Relaxed structures from a DFT study of interstitial O near the interface of SiO2 on Si0.75Ge0.25(001) strained to Si

They can include metastable forms and reference structures, such as a clean host or a free molecule. Learned potentials proposed many of the starting structures, and made any amorphous part.

A periodic cell (Ge20H6O70Si113, charge -2), relaxed in HSE06:
209
Lattice="10.8886 0 0 0 10.8886 0 0.5327 0.1803 30.2467" pbc="T T T"
O 2.816 8.154 0.235
O 8.393 2.784 0.312
Si 7.303 1.588 0.61
Si 4.471 4.135 0.606
Si 1.663 7.086 0.624
Si 3.946 9.349 0.555
Si 1.341 1.265 0.731
Si 9.177 9.101 0.738
Si 7.473 7.384 0.774
Si 9.52 3.825 0.872
Si 2.848 5.402 1.838
Si 5.573 8.212 1.913
Si 5.718 2.731 1.986
Si 8.35 5.543 1.986
Si 0.105 8.197 1.991
Si 2.83 10.871 1.999
Si 8.272 10.859 2.018
Si 0.095 2.6 2.186
Si 4.228 6.776 3.243
Si 4.22 1.398 3.286
Si 1.542 4.065 3.318
Si 7.009 4.124 3.359
Si 9.706 6.821 3.398
Si 6.861 9.545 3.363
Si 1.465 9.551 3.37
Si 9.599 1.272 3.472
Si 2.881 8.161 4.643
Si 2.908 2.753 4.701
Ge 0.161 5.407 4.748
Ge 5.537 5.421 4.714
Si 8.297 8.208 4.702
Si 8.319 2.75 4.753
Ge 0.091 10.815 4.829
Ge 5.518 10.908 4.75
Ge 1.515 1.392 6.119
Ge 1.546 6.832 6.124
Ge 6.94 6.833 6.114
Si 4.163 9.501 6.115
Ge 6.932 1.405 6.151
Si 4.201 4.074 6.154
Si 9.669 4.054 6.156
Si 9.597 9.481 6.199
Si 11.017 2.723 7.538
Si 5.554 2.75 7.536
Si 2.873 5.442 7.533
Si 8.306 5.428 7.493
Si 5.541 8.19 7.505
Si 11.004 8.153 7.518
Si 2.842 10.869 7.504
Si 8.281 10.889 7.542
Si 4.178 1.378 8.849
Si 9.633 1.375 8.9
Si 1.51 4.068 8.878
Si 6.952 4.084 8.878
Si 4.2 6.835 8.895
Si 9.645 6.791 8.86
Si 1.477 9.515 8.868
Si 6.906 9.532 8.88
Si 2.877 2.737 10.249
Si 8.288 8.161 10.199
Si 8.294 2.75 10.277
Ge 5.569 5.438 10.27
Ge 10.996 5.406 10.254
Si 2.842 8.202 10.26
Ge 5.512 10.907 10.255
Ge 10.99 10.861 10.275
Si 9.586 9.474 11.624
Ge 1.524 1.375 11.662
Ge 6.879 1.419 11.689
Si 4.208 4.068 11.673
Si 9.644 4.069 11.688
Ge 1.501 6.797 11.663
Ge 6.965 6.835 11.679
Si 4.148 9.571 11.669
Si 11.028 2.727 13.027
Si 10.922 8.114 12.996
Si 5.536 8.237 12.978
Si 8.217 10.823 12.968
Si 5.515 2.785 13.148
Si 2.901 5.43 13.051
Si 8.32 5.434 13.079
Si 2.843 10.908 13.122
Si 9.602 1.295 14.227
Si 1.402 9.444 14.309
Si 1.537 4.063 14.393
Si 4.248 6.888 14.355
Si 6.858 9.531 14.401
Si 6.953 4.142 14.481
Si 9.624 6.809 14.479
Si 4.156 1.426 14.552
Si 10.871 10.759 15.579
Si 8.354 2.653 15.661
Si 2.786 8.159 15.685
Ge 11.071 5.422 15.794
Ge 5.746 5.746 15.83
Si 8.228 8.212 15.778
Si 2.983 2.973 15.944
Ge 5.555 10.914 15.882
O 1.02 0.86 16.366
Si 10.047 3.624 16.942
Si 7.275 1.17 17.116
Si 4.178 4.604 17.07
Si 1.787 6.587 17.117
Si 3.942 9.604 17.082
Si 9.376 9.752 17.053
O 2.268 2.631 17.434
Si 0.759 2.014 17.474
Ge 6.909 7.188 17.493
O 3 5.613 17.628
O 8.341 10.911 17.601
H 3.005 10.539 17.759
O 5 3.989 18.327
H 9.593 4.019 18.284
O 6.782 2.039 18.397
O 1.081 7.238 18.427
O 9.97 8.965 18.355
Si 5.315 8.579 18.625
O 11.123 1.302 18.818
Si 6.304 3.421 19.089
O 7.529 4.491 19.101
O 9.576 6.437 19.152
Si 10.605 7.704 19.157
Si 8.002 6.035 19.362
O 5.885 9.887 19.434
O 4.764 7.542 19.769
Si 10.892 1.292 20.427
O 5.846 3.124 20.582
O 10.976 8.204 20.637
O 9.332 1.247 20.851
O 0.706 2.64 20.934
O 7.746 6.333 20.935
O 4.662 0.82 21.022
Si 5.653 10.439 20.957
O 0.695 10.808 20.957
O 3.285 3.008 21.239
Si 4.586 7.692 21.387
Si 4.737 2.372 21.484
O 7.072 10.88 21.505
Si 10.912 9.492 21.633
O 1.613 4.988 21.685
O 3.07 7.269 21.73
Si 1.821 3.37 21.836
O 4.928 9.229 21.762
Si 8.57 0.329 22
O 9.366 9.79 21.956
O 5.576 6.729 22.204
Si 7.057 6.116 22.402
Si 2.363 6.096 22.596
O 6.998 4.562 22.819
O 5.24 2.562 22.997
O 0.833 9.168 22.977
O 1.602 2.814 23.323
O 8.569 1.025 23.394
O 3.509 5.282 23.376
O 7.819 6.937 23.558
O 1.381 6.736 23.69
Si 6.268 3.509 23.841
H 2.004 3.22 24.096
Si 0.711 8.117 24.196
O 10.071 7.795 24.508
O 7.252 2.627 24.692
O 5.396 4.409 24.871
Si 3.968 5.127 24.913
Si 8.654 7.188 24.928
O 7.284 10.66 25.049
Si 8.115 1.254 25.056
O 9.728 1.539 25.41
O 1.429 8.704 25.491
O 2.809 4.2 25.561
O 4.065 6.563 25.611
O 8.846 5.776 25.703
O 7.957 8.245 25.919
O 5.466 8.784 25.865
Si 6.922 9.492 26.095
H 2.898 10.653 26.128
O 0.856 2.709 26.452
Si 4.59 7.682 26.66
Si 2.217 9.48 26.679
O 7.828 1.478 26.799
Si 10.213 2.213 26.779
Si 2.094 3.601 26.887
O 9.482 3.622 27.194
Si 9.036 5.164 27.192
O 3.291 8.413 27.28
O 3.159 2.666 27.637
O 5.277 4.254 27.646
O 6.925 10.114 27.591
O 5.466 1.571 27.836
O 1.686 4.849 27.825
O 5.469 6.893 27.778
O 1.155 9.944 27.805
Si 6.909 0.821 27.935
O 10.206 6.037 27.94
O 10.384 1.144 28.01
O 7.648 5.358 27.999
Si 4.641 2.867 28.225
Si 6.077 5.495 28.315
Si 0.612 5.561 28.788
Si 11.068 10.786 28.773
O 7.478 1.137 29.425
O 9.988 9.749 29.423
O 1.375 6.771 29.536
H 7.767 7.29 29.589
O 5.052 10.328 29.621
O 4.505 3.152 29.819
O 10.988 4.5 29.887
O 5.849 5.393 29.933
O 0.971 0.426 30.077
H 2.488 2.419 30.076

A periodic cell (Ge20H6O70Si113, charge +1, net moment 1 μB), relaxed in HSE06:
209
Lattice="10.8886 0 0 0 10.8886 0 0.5327 0.1803 30.2467" pbc="T T T"
O 2.876 8.153 0.189
O 8.327 2.724 0.291
Si 1.061 1.558 0.391
Si 4.37 4.113 0.61
Si 1.688 7.087 0.593
Si 9.156 9.09 0.733
Si 4.046 9.216 0.672
Si 7.26 1.564 0.764
Si 7.495 7.345 0.783
O 2.475 0.994 0.927
Si 9.408 3.824 0.874
Si 2.837 5.419 1.875
Si 5.664 2.751 2.039
Si 8.316 5.529 2.029
Si 5.654 8.129 1.991
Si 0.118 8.202 1.958
Si 3.035 10.829 2.05
Si 8.307 10.835 2.091
Si 0.038 2.65 2.166
Si 1.534 4.053 3.313
Si 4.226 6.756 3.286
Si 1.49 9.561 3.325
Si 4.313 1.369 3.404
Si 6.982 4.129 3.394
Si 9.739 6.806 3.385
Si 6.897 9.53 3.422
Si 9.635 1.271 3.49
Si 2.905 2.735 4.719
Si 2.896 8.181 4.658
Si 8.339 8.176 4.731
Si 8.33 2.745 4.772
Ge 0.182 5.399 4.765
Ge 5.545 5.428 4.775
Ge 0.143 10.819 4.837
Ge 5.592 10.887 4.854
Ge 1.566 6.83 6.129
Ge 6.969 6.828 6.148
Ge 1.538 1.384 6.15
Ge 6.991 1.406 6.21
Si 4.204 4.06 6.168
Si 9.684 4.053 6.165
Si 4.183 9.49 6.15
Si 9.64 9.477 6.197
Si 8.329 5.416 7.527
Si 0.144 8.148 7.541
Si 5.564 8.181 7.543
Si 2.868 10.863 7.542
Si 0.142 2.72 7.561
Si 5.572 2.748 7.566
Si 2.892 5.44 7.557
Si 8.336 10.877 7.58
Si 4.203 1.375 8.872
Si 9.669 1.369 8.931
Si 1.529 4.064 8.891
Si 6.972 4.077 8.902
Si 4.225 6.822 8.917
Si 9.671 6.786 8.876
Si 1.502 9.506 8.89
Si 6.936 9.527 8.897
Si 8.312 8.152 10.225
Si 2.898 2.733 10.276
Si 8.316 2.74 10.306
Ge 5.595 5.432 10.303
Ge 11.021 5.401 10.28
Si 2.868 8.192 10.289
Ge 5.542 10.904 10.28
Ge 11.023 10.854 10.311
Si 9.609 9.468 11.642
Ge 1.553 1.367 11.686
Ge 6.901 1.415 11.71
Si 4.232 4.062 11.691
Si 9.667 4.063 11.705
Ge 1.527 6.788 11.682
Ge 6.991 6.829 11.704
Si 4.176 9.565 11.685
Si 10.943 8.104 13.015
Si 5.562 8.233 13.004
Si 8.235 10.813 12.989
Si 11.048 2.715 13.051
Si 2.925 5.423 13.075
Si 8.346 5.426 13.105
Si 2.873 10.899 13.147
Si 5.542 2.782 13.171
Si 9.613 1.287 14.242
Si 1.427 9.432 14.317
Si 1.56 4.052 14.404
Si 4.272 6.883 14.372
Si 6.885 9.525 14.428
Si 6.981 4.136 14.503
Si 9.649 6.803 14.499
Si 4.189 1.42 14.563
Si 10.898 10.754 15.585
Si 8.379 2.647 15.69
Si 2.805 8.152 15.698
Ge 11.097 5.411 15.806
Ge 5.778 5.748 15.845
Si 8.265 8.213 15.805
Si 3.021 2.972 15.947
Ge 5.585 10.915 15.904
O 1.063 0.895 16.296
Si 10.075 3.623 16.964
Si 7.304 1.165 17.148
Si 4.207 4.604 17.076
Si 1.812 6.573 17.127
Si 3.955 9.61 17.08
Si 9.415 9.755 17.085
Si 0.804 2.012 17.442
O 2.311 2.625 17.435
Ge 6.939 7.182 17.512
O 3.028 5.606 17.637
O 8.371 10.906 17.629
H 3.02 10.539 17.77
O 5.029 3.98 18.326
H 9.628 4.011 18.313
O 6.811 2.026 18.436
O 1.091 7.209 18.433
O 9.994 8.958 18.389
Si 5.327 8.574 18.61
O 11.184 1.232 18.758
Si 6.321 3.416 19.104
O 7.548 4.482 19.146
O 9.583 6.434 19.211
Si 10.628 7.684 19.172
Si 8.008 6.029 19.4
O 5.9 9.883 19.429
O 4.75 7.551 19.755
Si 10.899 1.278 20.347
O 5.826 3.128 20.594
O 11.039 8.185 20.648
O 9.311 1.22 20.703
O 0.644 2.656 20.862
Si 5.606 10.446 20.926
O 4.614 0.825 20.981
O 7.725 6.324 20.978
O 0.682 10.825 20.968
O 3.227 3.015 21.196
Si 4.675 2.376 21.438
Si 4.546 7.708 21.362
O 7.013 10.923 21.523
O 1.566 5.012 21.616
Si 10.913 9.486 21.602
O 3.022 7.304 21.701
Si 8.562 0.286 21.809
Si 1.756 3.393 21.762
O 4.9 9.242 21.753
O 9.33 9.752 21.831
O 5.513 6.735 22.199
Si 6.992 6.138 22.418
Si 2.303 6.121 22.533
O 6.921 4.588 22.887
O 5.15 2.557 22.972
O 0.75 9.215 23.007
O 8.676 0.992 23.246
O 1.502 2.858 23.259
O 3.443 5.302 23.335
O 1.312 6.746 23.634
O 7.708 6.985 23.596
Si 6.132 3.52 23.826
H 1.916 3.29 24.009
Si 0.645 8.111 24.174
O 10.006 7.792 24.5
Si 8.034 1.233 24.696
O 7.132 2.572 24.661
O 5.253 4.351 24.902
Si 3.861 5.154 24.874
Si 8.573 7.253 24.934
O 7.154 10.82 25.14
O 2.648 4.284 25.52
O 1.358 8.659 25.498
O 4.023 6.594 25.567
O 9.277 1.498 25.687
O 8.721 5.851 25.746
O 7.933 8.395 25.896
O 5.42 8.837 25.983
Si 6.86 9.58 26.148
H 2.821 10.629 26.118
O 0.729 2.687 26.387
Si 4.519 7.669 26.669
Si 2.13 9.459 26.666
Si 10.109 2.256 26.827
Si 2 3.581 26.819
O 9.343 3.641 27.208
Si 8.97 5.223 27.213
O 3.222 8.415 27.296
O 3.14 2.643 27.466
O 6.911 10.224 27.642
O 5.348 4.125 27.667
O 5.36 6.819 27.777
O 1.065 9.973 27.782
O 1.599 4.743 27.86
O 10.195 6.056 27.906
O 10.246 1.162 28.024
O 5.312 1.443 28.082
O 7.611 5.414 28.062
Si 4.533 2.844 28.246
Si 6.027 5.446 28.331
Si 10.938 10.773 28.745
Si 6.159 0.235 28.751
Si 0.57 5.556 28.791
O 9.884 9.716 29.395
H 1.792 2.68 29.538
O 1.416 6.736 29.508
H 7.715 7.273 29.609
O 5.189 10.147 29.605
O 7.249 0.949 29.704
O 4.246 3.23 29.798
O 10.85 4.565 29.902
O 5.78 5.348 29.943
O 0.798 0.443 30.067

A periodic cell (Ge20H6O69Si113), relaxed in r2SCAN:
208
Lattice="10.8886 0 0 0 10.8886 0 0.5327 0.1803 30.2467" pbc="T T T"
O 2.886 8.152 0.12
O 8.322 2.744 0.257
Si 1.092 1.823 0.382
Si 1.687 7.095 0.545
Si 4.416 4.085 0.635
Si 4.041 9.23 0.63
Si 9.21 9.24 0.615
Si 7.542 7.439 0.674
O 2.303 0.833 0.793
Si 7.254 1.584 0.756
Si 9.396 3.845 0.868
Si 2.828 5.412 1.822
Si 5.676 8.156 1.923
Si 0.129 8.258 1.878
Si 8.315 5.596 1.957
Si 2.987 10.834 1.989
Si 5.699 2.773 2.067
Si 8.312 10.87 2.071
Si 10.899 2.697 2.213
Si 4.239 6.766 3.233
Si 1.524 4.104 3.322
Si 9.735 6.866 3.33
Si 1.49 9.572 3.313
Si 4.267 1.394 3.352
Si 7.013 4.183 3.387
Si 6.892 9.555 3.389
Si 9.625 1.286 3.506
Si 2.905 8.187 4.62
Si 2.894 2.764 4.7
Ge 0.165 5.461 4.738
Ge 5.543 5.452 4.747
Si 8.333 8.208 4.701
Si 8.334 2.78 4.765
Ge 0.145 10.832 4.823
Ge 5.562 10.909 4.8
Ge 1.537 1.404 6.14
Ge 1.567 6.861 6.117
Ge 6.969 6.853 6.128
Si 4.18 9.506 6.127
Ge 6.968 1.43 6.177
Si 4.203 4.081 6.154
Si 9.688 4.089 6.157
Si 9.635 9.496 6.188
Si 0.144 2.744 7.541
Si 5.566 2.764 7.547
Si 8.322 5.441 7.51
Si 2.885 5.459 7.532
Si 0.141 8.17 7.525
Si 5.565 8.2 7.519
Si 2.865 10.88 7.519
Si 8.32 10.902 7.548
Si 4.201 1.386 8.867
Si 9.661 1.387 8.914
Si 1.528 4.081 8.887
Si 6.967 4.094 8.893
Si 4.223 6.838 8.904
Si 9.671 6.802 8.872
Si 1.498 9.527 8.885
Si 6.933 9.547 8.887
Si 8.31 8.17 10.213
Si 2.894 2.745 10.264
Si 8.312 2.754 10.29
Ge 5.587 5.444 10.288
Ge 11.014 5.41 10.268
Si 2.865 8.206 10.272
Ge 5.537 10.914 10.269
Ge 11.013 10.871 10.293
Si 9.608 9.481 11.641
Ge 1.547 1.38 11.681
Ge 6.902 1.42 11.703
Si 4.23 4.072 11.691
Si 9.666 4.07 11.705
Ge 1.524 6.798 11.673
Ge 6.989 6.838 11.694
Si 4.176 9.571 11.684
Si 11.046 2.721 13.05
Si 10.942 8.108 13.008
Si 5.563 8.236 12.999
Si 8.233 10.824 12.989
Si 2.919 5.433 13.068
Si 8.341 5.435 13.098
Si 2.867 10.907 13.137
Si 5.542 2.784 13.163
Si 9.613 1.29 14.256
Si 1.423 9.436 14.319
Si 1.56 4.058 14.41
Si 4.272 6.887 14.376
Si 6.885 9.526 14.432
Si 6.981 4.137 14.506
Si 9.65 6.803 14.502
Si 4.189 1.42 14.566
Si 10.896 10.748 15.596
Si 8.373 2.649 15.707
Si 2.804 8.157 15.704
Ge 11.092 5.409 15.818
Ge 5.768 5.736 15.85
Si 8.265 8.21 15.815
Ge 5.581 10.912 15.909
Si 3.022 2.97 15.953
O 1.066 0.88 16.324
Si 10.075 3.618 16.985
Si 4.205 4.599 17.09
Si 1.81 6.573 17.128
Si 3.956 9.607 17.099
Si 9.413 9.748 17.102
Si 7.297 1.157 17.158
Si 0.804 2.005 17.462
O 2.312 2.624 17.453
Ge 6.931 7.17 17.519
O 3.026 5.607 17.655
O 8.369 10.902 17.658
H 3.027 10.536 17.8
H 9.64 3.996 18.342
O 5.011 3.976 18.36
O 1.095 7.207 18.447
O 9.988 8.96 18.424
O 6.791 2 18.46
Si 5.324 8.555 18.627
O 11.195 1.222 18.789
Si 6.307 3.396 19.124
O 7.54 4.458 19.165
O 9.58 6.414 19.21
Si 10.624 7.668 19.181
Si 8.001 6.011 19.401
O 5.913 9.851 19.471
O 4.734 7.527 19.773
Si 10.896 1.248 20.375
O 5.822 3.098 20.621
O 9.303 1.19 20.729
O 11.034 8.14 20.672
O 0.637 2.619 20.922
O 4.603 0.786 21.022
O 7.736 6.295 20.992
Si 5.606 10.411 20.967
O 0.668 10.785 20.997
O 3.228 2.989 21.238
Si 4.546 7.66 21.384
Si 4.678 2.343 21.473
Si 10.895 9.441 21.624
O 7 10.918 21.583
O 1.556 4.976 21.687
O 3.024 7.26 21.75
Si 8.561 0.256 21.842
Si 1.757 3.355 21.818
O 4.916 9.191 21.793
O 9.307 9.707 21.839
O 5.504 6.654 22.202
Si 6.993 6.077 22.424
Si 2.31 6.081 22.599
O 6.955 4.519 22.89
O 5.158 2.52 23.012
O 0.717 9.168 23.039
O 8.717 0.946 23.288
O 1.517 2.801 23.313
O 3.445 5.246 23.397
O 7.682 6.926 23.619
O 1.341 6.723 23.713
Si 6.164 3.473 23.857
H 1.975 3.201 24.061
Si 0.62 8.075 24.223
O 9.986 7.703 24.525
Si 8.043 1.151 24.735
O 7.152 2.506 24.695
O 5.309 4.344 24.925
Si 3.878 5.087 24.937
Si 8.556 7.149 24.963
O 7.152 10.723 25.119
O 2.714 4.134 25.569
O 3.968 6.535 25.642
O 1.282 8.674 25.553
O 8.708 5.719 25.734
O 9.257 1.349 25.787
O 7.911 8.284 25.937
O 5.399 8.797 25.987
H 2.879 10.598 25.983
Si 6.859 9.501 26.158
O 0.736 2.575 26.468
Si 2.122 9.529 26.641
Si 4.475 7.657 26.701
Si 10.123 2.073 26.95
Si 2.005 3.491 26.879
Si 8.956 5.096 27.216
O 9.347 3.507 27.263
O 3.187 8.455 27.299
O 3.109 2.566 27.609
O 6.95 10.173 27.641
O 5.248 4.146 27.659
O 1.097 10.221 27.706
O 1.597 4.724 27.831
O 5.349 6.829 27.807
O 10.166 5.982 27.879
O 5.386 1.428 27.959
O 7.578 5.323 28.034
Si 4.569 2.791 28.26
Si 5.999 5.432 28.332
Si 10.87 0.255 28.489
Si 6.185 0.229 28.714
Si 0.562 5.532 28.769
O 9.959 10.058 29.334
O 1.395 6.742 29.456
H 7.726 7.329 29.51
O 0.669 1.178 29.621
O 5.169 10.178 29.554
O 7.257 0.967 29.674
O 4.458 3.075 29.851
H 2.138 3.172 29.918
O 10.86 4.536 29.883
O 5.78 5.342 29.943
